Calculated properties

crystal  system  method  Sn–Br separation [Å]
gaseous SnBr⁺  singlet, cation of: tin monobromide  ωB97X-D3(BJ)  2.379